Computed values

With r2SCAN ΔSCF on r2SCAN+rVV10 geometries, we obtain for a Cl atom (bonded to Ti) of intact adsorbed TiCl4 on clean anatase-TiO2(101) slab (adsorbed at a surface density of 0.86 × 10¹⁴ per cm²) (remark: not checked against measurements) a Cl 2p3/2 BE shift (reference: Cl attached to Ti in TiCl4 vapor) of -2.65 eV, a Cl 2p3/2 CLS in the initial-state approximation, relative to Cl bonded to Ti in isolated TiCl4 molecules of -1.14 eV and an electronic relaxation part of the chlorine 2p3/2 XPS shift, referenced to Cl attached to Ti in TiCl4 vapour of -1.51 eV. Calculations on a Cl atom (bonded to Si, and to Ga of the surface) of intact adsorbed SiMe3Cl on bare (10-10) face of GaN (adsorbed at a surface density of 1.01 × 10¹⁴ per cm²) with r2SCAN ΔSCF on r2SCAN+rVV10 geometries (remark: not checked against measurements; at best metastable, as a reacted form is lower) yield a ΔBE(Cl 2p3/2) relative to gas-phase (CH3)3SiCl (Cl bonded to Si) of 0.09 eV, an initial-state part of the Cl 2p3/2 shift (relative to Cl bonded to Si in gaseous SiMe3Cl) of 1.80 eV and a final-state (screening) part of the Cl 2p3/2 shift (relative to Cl bonded to Si in gaseous SiMe3Cl) of -1.71 eV. With HSE06 ΔSCF on r2SCAN+rVV10 geometries, we obtain for a Cl atom (bonded to Cl) of intact adsorbed Cl2 on ZrO2(-111) (monoclinic, clean surface) (adsorbed at a surface density of 0.75 × 10¹⁴ per cm²) (remark: not checked against measurements; at best metastable, as a reacted form is lower; less sure, as electrons probably drifted into a level that the hole pulls down) a Cl 2p3/2 core-level shift (CLS) from Cl bonded to Cl in the free Cl2 molecule of -2.68 eV. Calculations on a Cl atom (bonded to Al of the surface) of intact adsorbed SnCl4 on Al2O3(0001) (α phase, clean surface) (adsorbed at a surface density of 0.73 × 10¹⁴ per cm²) with PBEsol ΔSCF on r2SCAN+rVV10 geometries (remark: not checked against measurements; partly dissociated, with a bond stretched by over 18%; at best metastable, as a reacted form is lower) yield a Cl 2p3/2 BE shift (reference: Cl attached to Sn in SnCl4 vapor) of -2.43 eV. Calculations on a Cl atom (in Cl3Si; bonded to Si; one of 6 alike) of the adsorbed product of the step Si2Cl6 → SiCl3* + SiCl3* (SiCl3 = trichlorosilyl) on bare GaAs(110) (coverage 0.74 per nm²) with HSE06 ΔSCF on r2SCAN+rVV10 geometries (remark: not checked against measurements; the product may have lower forms) yield a Cl 2p3/2 BE shift (reference: Cl attached to Si in Si2Cl6 vapor) of -2.21 eV. With PBEsol ΔSCF on r2SCAN+rVV10 geometries, we obtain for a Cl atom (bonded to C; one of 2 alike) of intact adsorbed CCl4 on bare Cu(111) surface (adsorbed at a surface density of 1.14 × 10¹⁴ per cm²) (remark: not checked against measurements; at best metastable, as a reacted form is lower; a charge-transfer final state, so the main line may lie higher) a Cl 2p3/2 binding energy shift relative to Cl bonded to C in gas-phase CCl4 (work function of the adsorbate-free surface added) of -1.90 eV. Calculations on a Cl atom (bonded to B; accepting an H bond from O; one of 2 alike) of intact adsorbed BCl3 on hydroxylated m-HfO2(001) at a bridging OH coverage of 7.6 nm⁻² (adsorbed at a surface density of 0.95 × 10¹⁴ per cm²) with r2SCAN ΔSCF on r2SCAN+rVV10 geometries (remark: not checked against measurements) yield a Cl 2p3/2 BE shift (reference: Cl attached to B in BCl3 vapor) of -2.59 eV, a Cl 2p3/2 CLS in the initial-state approximation, relative to Cl bonded to B in isolated BCl3 molecules of -1.18 eV and an electronic relaxation part of the chlorine 2p3/2 XPS shift, referenced to Cl attached to B in BCl3 vapour of -1.41 eV. Calculations on a Cl atom (bonded to Hf) of intact adsorbed HfCl4 on bare Pd(111) (coverage 0.95 per nm²) with RPBE ΔSCF on r2SCAN+rVV10 geometries (remark: not checked against measurements; a charge-transfer final state, so the main line may lie higher) yield a Cl 2p3/2 binding energy shift relative to Cl bonded to Hf in gas-phase HfCl4 (work function of the adsorbate-free surface added) of -3.12 eV. Calculations on a Cl atom (in Cl5Si2; bonded to Si; one of 5 alike) of reacted Si2Cl6 (split into Cl5Si2 (on O) and Cl (on Zn)) on hydroxylated wurtzite ZnO(0001) (5.6 bridging OH/nm²) (adsorbed at a surface density of 0.92 × 10¹⁴ per cm²) with HSE06 ΔSCF on r2SCAN+rVV10 geometries (remark: not checked against measurements; the slab has an unscreened polarization field; other products may be lower) yield a Cl 2p3/2 BE shift (reference: Cl attached to Si in Si2Cl6 vapor) of -2.55 eV. With PBEsol ΔSCF on r2SCAN+rVV10 geometries, we obtain for a Cl atom (bonded to In of the surface) of reacted HCl (split into Cl (on In) and H (on As)) on bare (110) face of In0.5Ga0.5As (adsorbed at a surface density of 0.69 × 10¹⁴ per cm²) (remark: not checked against measurements; the alloy is an ordered stand-in; other products may be lower) a Cl 2p3/2 BE shift (reference: Cl attached to H in HCl vapor) of -5.00 eV. With r2SCAN ΔSCF on r2SCAN+rVV10 geometries, we obtain for a Cl atom (in Cl4Ta; bonded to Ta, and to In of the surface) of reacted TaCl5 (split into Cl4Ta (on In and O) and Cl (on Ga)) on amorphous InGaZnO4 with 6.9 OH per nm² (coverage 0.86 per nm²) (remark: not checked against measurements; one small patch, and a learned potential made the glass; the surface is metastable, as it has a lower form; other products may be lower) a core-level Cl 2p3/2 binding-energy shift relative to Cl bonded to Ta in gaseous TaCl5, a mean over 5 such atoms of -2.57 eV, an initial-state contribution to the Cl 2p3/2 XPS shift relative to Cl bonded to Ta in the isolated TaCl5 molecule, averaged over 5 such atoms of -1.61 eV and a core-hole screening (final-state) term of the Cl 2p3/2 shift relative to Cl bonded to Ta in gaseous TaCl5, a 5-atom average of -0.96 eV. With r2SCAN ΔSCF on r2SCAN+rVV10 geometries, we obtain for a Cl atom (bonded to Si of the surface; one of 2 alike) of reacted Cl2 (split into 2 × Cl (on Si)) on bare Si0.5Ge0.5(100), with buckled dimers (p(2×2)) (coverage 0.82 per nm²) (remark: not checked against measurements; one random arrangement of the alloy; other products may be lower) a Cl 2p3/2 core-level shift (CLS) from Cl bonded to Cl in the free Cl2 molecule of -4.30 eV, a Cl 2p3/2 BE shift due to initial-state effects (reference: Cl attached to one Cl in an isolated Cl2 molecule) of -1.68 eV and a final-state contribution ΔE_final to the Cl 2p3/2 BE shift from Cl bonded to a neighboring Cl in gaseous Cl2 of -2.62 eV. With HSE06 ΔSCF on r2SCAN+rVV10 geometries, we obtain for a Cl atom (bonded to B; accepting an H bond from O; one of 3 alike) of intact adsorbed BCl3 on AlN(10-10) with 1 ML of OH on Al and 1 ML of H on N (1 ML = one per top-layer atom of that element) (adsorbed at a surface density of 1.08 × 10¹⁴ per cm²) (remark: not checked against measurements; the surface is metastable, as it has a lower form; a bond of the surface opens) a Cl 2p3/2 BE shift (reference: Cl attached to B in BCl3 vapor) of -3.54 eV. With PBEsol ΔSCF on r2SCAN+rVV10 geometries, we obtain for a Cl atom (bonded to Hf, and to Ga of the surface) of intact adsorbed HfCl4 on pristine (010) facet of β-phase Ga2O3 (adsorbed at a surface density of 0.73 × 10¹⁴ per cm²) (remark: not checked against measurements; the surface is metastable, as it has a lower form; at best metastable, as a reacted form is lower; a bond of the surface opens) a Cl 2p3/2 BE shift (reference: Cl attached to Hf in HfCl4 vapor) of -0.87 eV.